crystal; space group; system; functional; remark; result; observed
amorphous ternary oxide containing gallium and zinc in a mole ratio of 1 to 2; -; "Ga atom (with a share of the trapped electrons; neighbours O at 1.87, 1.91 and 1.93 Å; nearest metal Zn at 2.51 Å; 1.66 Å from the defect) at an O vacancy (charge 0; the missing O was bonded to 1 Ga and 3 Zn; nearest metals Zn at 1.4 Å, Ga at 1.7 Å, Zn at 1.9 Å, Zn at 2.4 Å and Zn at 3.4 Å)"; HSE06 ΔSCF on r2SCAN geometries; "not checked against measurements; a learned potential made the glass"; ΔBE(Ga 2p) relative to the Ga mean in the defect-free film -0.63 eV; -
fluorinated monoclinic ZrO2(-111), with 18.0 F per nm²; -; recoil ejection of ZrF from the surface, kick along the outward normal to the group ZrF as a whole, which has 3 Zr-O and 4 Zr-F bonds to the surface and whose Zr lies 1.80 Å below the highest atom, 1.33 nm² cell at 0 K, one trajectory after a recoil of 15.45 eV; r2SCAN molecular dynamics; -; "potential energy gain after 10.01 fs 1.09 eV; potential energy gain after 21.14 fs 2.71 eV; potential energy gain after 33.34 fs 4.11 eV; potential energy gain after 46.36 fs 5.99 eV; potential energy gain after 60.92 fs 6.96 eV; potential energy gain after 78.3 fs 7.63 eV"; -
interstitial H near the interface of amorphous Al2O3 on SnO(001); -; distance to interface 1 = 0.4 Å, in a-Al2O3, CN(O) = 1 at q = +1, CN(Sn) = 1 at q = -1; HSE06+D3(BJ); "one site in one model; one charge is only metastable; its depth differs with its charge; this method missed its lab check; includes rebonding"; ΔQ (+1/-1) 15.0 amu^½ Å; -
surface-fluorinated monoclinic HfO2(001) bearing 7.6 bridging fluorine atoms per square nanometer; -; "C atom (bonded to 3 H and N; one of 4 alike) of intact adsorbed SiMe2(NMe2)2, adsorbed at an areal density of 0.95/nm²"; PBEsol ΔSCF on r2SCAN+rVV10 geometries; "its lab check passed, but had no case like this; one of several forms of this termination; the surface is metastable, as it has a lower form"; C 1s BE (vs. E_vac of the adsorbate-free surface, one-point calibration to experiment) 291.24 eV; -
glassy InGaZnO4; -; "In atom (neighbours O at 2.10, 2.14, 2.15, 2.19 and 2.28 Å; nearest metal Zn at 2.96 Å; 5.27 Å from the defect) at an O vacancy holding one H (charge 0; as H on metal; the missing O was bonded to 3 In and 1 Zn; nearest metals Zn at 1.8 Å, In at 2.2 Å, In at 2.4 Å, In at 2.6 Å and Zn at 3.0 Å)"; HSE06 on r2SCAN geometries; "not checked against measurements; a learned potential made the glass; it may ionize in a larger cell; this method's Ga and In couplings were 30 to 70% too small in two measured radicals; the isotropic part lacks core polarization; this form is never the stable one in HSE06"; "isotropic hyperfine constant A_iso of ¹¹⁵In 78.0 MHz; smallest-magnitude principal value of the ¹¹⁵In hyperfine tensor 77.0 MHz; principal hyperfine parameter Aii of ¹¹⁵In (second largest in magnitude) 77.0 MHz; ¹¹⁵In hyperfine coupling tensor principal component (largest in magnitude) 80.0 MHz"; -
LaF3(0001); -; reaction La(dmae)3* → La vacancy + La(dmae)3(g) (dmae = 2-dimethylaminoethoxide) at a top La atom (originally bonded to 9 F), A = 1.33 nm² per surface cell; ωB97M-V//r2SCAN+rVV10; "not checked against measurements; a state may be metastable; crowded by its periodic images"; energy required for desorption of the etch product 7.20 eV; -
amorphous In-Ga-Zn-O (In:Ga:Zn = 3:1:1); -; "In atom (with a share of the trapped electrons; neighbours O at 2.17, 2.18, 2.30 and 2.35 Å; nearest metal In at 2.87 Å; 4.0 Å from the defect) at interstitial H (charge -1; as a hydroxyl; nearest metals Ga at 2.4 Å, Ga at 2.4 Å, In at 3.0 Å, In at 3.0 Å and Zn at 3.3 Å)"; r2SCAN; "not checked against measurements; a learned potential made the glass; metals trap two of the electrons, and in HSE06 such forms are almost never as stable as charge +1; includes a lasting rearrangement of the glass; without the cell's charged background, about 0.2 eV higher per unit of positive charge; with the core hole its sign may differ"; "In 1s binding energy shift without final-state effects, relative to the In average in the defect-free film 0.49 eV; initial-state contribution to the In 1s binding energy shift, referenced to the same atom with no defect present 0.17 eV"; -
amorphous In-Ga-Zn-O (In:Ga:Zn = 1:3:2); -; "Ga atom (bonded to 4 O; 3.52 Å from the defect) at interstitial H (charge -1; as H on metal; nearest metals Ga at 1.8 Å, Zn at 1.8 Å, Zn at 2.8 Å, In at 2.9 Å and Ga at 3.1 Å)"; r2SCAN; "not checked against measurements; a learned potential made the glass; usually not the lowest form at this charge; without the cell's charged background, about 0.2 eV higher per unit of positive charge; with the core hole its sign may differ"; "Ga 1s binding energy shift without final-state effects, relative to the Ga average in the defect-free film 0.08 eV; initial-state contribution to the Ga 1s binding energy shift, referenced to the same atom with no defect present -0.08 eV"; -
CdTe; -; Sn_Cd, most stable geometry for each charge state; HSE06; not checked against measurements; "(+/2+) level relative to the valence band maximum 0.66 eV; dε(+2/+1)/dP, referenced to the VBM -6 meV/GPa; pressure coefficient of EC − ε(+2/+1) 92 meV/GPa"; CdTe (F-43m): defect level above the valence band 0.8 eV (for Sn, deep donor, Sn2+/3+ level)
first transition state in the aqueous cleavage of the Si-N bond of Si(NH2)(OH)2-NHSiH3 (a cluster model of silicon nitride) by two HF; -; "3 further explicit waters, etchant at 1 mol/L, its parts already together, associative path; at this point: Si-F forms and H transfer"; B3LYP-D4/C-PCM; -; "Si(central)–N(leaving) bond length 1.697 Å; magnitude of the imaginary wavenumber 148 1/cm; incipient Si–F bond length 2.424 Å; bond angle between the attacking and departing groups 81 degrees"; -
NiCl2(10-14); -; ligand transfer Cl* + HBr → Br* + HCl, which hands Br to a top Ni atom (originally bonded to 5 Cl), 1.44 nm² cell; r2SCAN+rVV10; -; "zero-point energy change upon adsorption prior to reaction 0.04 eV; difference in zero-point vibrational energy between the separated products and the separated reactants 0.01 eV"; -
dissociation of adsorbed HF into adsorbed F and H on the Si-terminated (112) surface of tetragonal MoSi2 precovered with 9.7 F per nm²; -; lateral cell area: 1.24 nm²; r2SCAN+rVV10//rev-vdW-DF2; "the same calculation in rev-vdW-DF2 missed its lab check on clean surfaces' barriers; the surface itself rearranges; may include a further rebuilding of the surface"; "forward activation barrier from the adsorbed reactant 0.68 eV; activation energy of the reverse reaction from the separately adsorbed products 1.46 eV; Ea,app (from the gas-phase reactant) 0.31 eV; ΔEa,app (covered − clean), with gas-phase reference states 0.28 eV"; -
amorphous ternary oxide containing indium and gallium in a mole ratio of 2 to 1; -; O atom (neighbours Ga at 1.90 Å (which has 4 O), In at 2.10 Å (5 O), In at 2.21 Å (5 O)), quenched structure 3, no defects, broadening of 1 eV, energy axis shifted so the ZnO peak matches experiment; r2SCAN with half a core hole; "such values missed their lab check; a learned potential made the glass"; "X-ray absorption onset E_onset at the O K edge (0.25 Mb criterion) 531.48 eV; O K-edge XAS centroid (528–548 eV) 538.64 eV; oxygen K-edge absorption peak energy (1st of 2 peaks) 533.8 eV; hν at the 2nd of 2 O K-edge absorption maxima 538.9 eV"; -
Rh(EtCp)(CO)2 adsorbed on Rh(111) precovered with 1.3 (EtCp) per nm²; -; lateral cell area: 1.57 nm²; optB88-vdW//rev-vdW-DF2; the same calculation in rev-vdW-DF2 missed its lab check on clean surfaces; surface binding energy of the adsorbate, Eb (negative if bound) -3.56 eV; -
an intermediate of the gas-phase ligand exchange MoH(O)2Br + AlH3 → MoH2(O)2 + AlH2Br; -; singlet, whose only reacting bonds are the old Mo-Br and the new Mo-H; ωB97M-V//ωB97X-D3(BJ); not checked against measurements; enthalpy at 298 K with respect to the infinitely separated reactants -182.2 kJ/mol; -
amorphous GaF3; -; ligand transfer F* + Hacac → acac* + HF, which hands acac to a top Ga atom (originally bonded to 5 F), 1.39 nm² cell; RPBE//r2SCAN+rVV10; "r2SCAN+rVV10 missed its lab check on barriers; a lower path may exist; one site of one small amorphous model"; "forward barrier measured from an intermediate 0.74 eV; transition-state energy relative to the separated reactants 0.41 eV; barrier for the reverse step, starting from an intermediate 0.29 eV"; -
a free-standing (111) film of 6 cation layers cut from polar orthorhombic (Pca21) HfO2; -; polar axis c, with 1 × (OH⁻ added on the positive face and H⁺ added on the negative face), doped with 1 Al for Hf and 1 interstitial H per 45 Å² cell, dopants in the outermost cation layer at the polarization's positive face; PBEsol on r2SCAN+rVV10 geometries; "not checked against measurements; sensitive to the arrangement of H"; vacuum-level step change ΔΔE_vac (doped minus undoped, positive minus negative side of the polarisation) 0.09 eV; -
clean Al(111) surface; -; "surface Al atom (bonded to 6 Al, and to Cl and W of the adsorbate; 0.4 Å above the adsorbate-free surface's top heavy atom; one of 2 alike) beside intact adsorbed WCl5, adsorbed at an areal density of 0.91/nm²"; r2SCAN on r2SCAN+rVV10 geometries; may be in another magnetic state; "ground-state partial charge on Al from Bader analysis 0.71 e; Bader charge on Al in the core-hole state, including the charge of the hole -0.74 e; spread of the Al 2p3/2 initial-state shifts across like atoms (highest minus lowest) 0.34 eV"; -
hydroxylated α-cristobalite SiO2(101) (single silanols, 4.9 OH/nm²); -; "reaction O-Ta(NtBu)(NMe2)2* + H2O → O-Ta(NtBu)(NMe2)(OH)* + HNMe2 (co-reactant's ligand exchange; following O-H* + Ta(NtBu)(NMe2)3 → O-Ta(NtBu)(NMe2)2* + HNMe2; the grafted Ta is bonded to one O of the surface), lateral cell size 1.63 nm²"; HSE06-D3(BJ)//r2SCAN+rVV10; -; "calculated thin-slab band gap with surface states for the starting surface 5.11 eV; slab HOMO energy vs. vacuum before reaction -5.97 eV; lowest unoccupied eigenvalue of the slab prior to the step (E_vac = 0) -0.86 eV; calculated final-state band gap Eg of the thin slab (with surface states, without any gas-phase product) 5.31 eV; slab HOMO energy vs. vacuum after reaction (any gas-phase product removed) -6.37 eV; energy of the slab's lowest unoccupied state relative to the vacuum level after reaction and removal of any gas-phase product -1.05 eV"; -
hydroxylated (010) surface of β-Ga2O3 with OH densities of 5.8 nm⁻² (terminal) and 5.8 nm⁻² (bridging); -; "surface O atom (bonded to H and Ga, and to Ga of the adsorbate; donating an H bond to O; 0.5 Å below the adsorbate-free surface's top heavy atom; one of 2 alike) beside the adsorbed product of the step O-H* + O-GaMe2* → (O)2GaMe* + CH4 (earlier: GaMe3 binds at O-H and loses Me as CH4), adsorbed at an areal density of 0.73/nm²"; PBEsol ΔSCF on r2SCAN+rVV10 geometries; "its lab check passed, but had no case like this; the product may have lower forms"; "O 1s BE (vs. E_vac of the adsorbate-free surface, one-point calibration to experiment) 536.37 eV; binding energy offset of the oxygen 1s photoemission peak from the substrate's own peak 0.60 eV"; -
excess boron atom in a-TaN; -; single cell, highest saddle of the easiest percolating path, neighbours N 1.39, Ta 2.13, Ta 2.33, Ta 2.36 Å, no ZPE; RPBE on rescaled r2SCAN geometries; "not checked against measurements; the glass itself settled at a site, which makes this unsure; a most stable site has a host atom moved to another place, and a lower one may have been missed; for H in metallic glasses such barriers are mostly above the measured ones; a learned potential made the glass"; diffusion activation energy 3.09 eV; -
hydrogen-passivated Si0.5Ge0.5(100)-2×1 surface with a single H bonded to every dimer atom; -; etch step (*Ge)2(*SiH)Ge• + CF4(g) → (*Ge)2(*SiH)GeF + CF3(g) (the dangling bond taking F from CF4), 1.22 nm² slab model; r2SCAN+rVV10; one random arrangement of the alloy; bond length d_Ge–F in the product for the bond formed in the reaction 1.77 Å; -
amorphous In-Ga-Zn-O (In:Ga:Zn = 1:1:2); -; hydroxyl's O at interstitial H (charge +1); r2SCAN with half a core hole; "such values missed their lab check; a learned potential made the glass; some sites include a lasting rearrangement of the glass"; "average O K-edge XAS onset for the 3 atoms with 1 In and 1 Ga nearest neighbors (σ_abs = 0.25 Mb, 1 eV broadening, calibrated against the measured peak of ZnO) 533.16 eV; O K-edge XAS onset energy averaged over the 3 sites coordinated by 1 In, 1 Ga and 1 Zn (at a cross section of 0.25 Mb, broadened by 1 eV, aligned to the experimental ZnO peak) 534.05 eV; average O K-edge XAS onset for the 9 atoms with 1 In and 2 Zn nearest neighbors (σ_abs = 0.25 Mb, 1 eV broadening, calibrated against the measured peak of ZnO) 533.65 eV; arithmetic mean of the oxygen K-edge onsets of the 3 sites whose bonding environment is 3 Zn (defined at 0.25 Mb, 1 eV spectral broadening, energy axis calibrated with the measured ZnO peak) 533.73 eV; site-averaged O K-edge XANES centroid (34 sites, range 528–548 eV, broadening 1 eV, aligned to the experimental ZnO peak) 540.07 eV; O K-edge XANES centroid energy (min. of 34 sites, range 528–548 eV, broadening 1 eV, calibrated to the expt. ZnO peak) 539.63 eV"; -
FeSi2; P4/mmm; randomly placed Si vacancies, 6.2 per 100 lattice sites, i.e. 9% of the Si sublattice, ferromagnetic initialization, static lattice, directionally averaged, two-current model; LDA + Kubo-Greenwood on PBEsol geometries; "spin mixing could raise it; may be somewhat high, as the method gives the perfect crystal a resistivity too; the host has few or slow carriers, so it may be off severalfold; not fully relaxed"; "residual resistivity ρ0 147 micro-ohm cm; ρ_res/c (c = defect concentration) 24 μΩ cm per % of sites"; -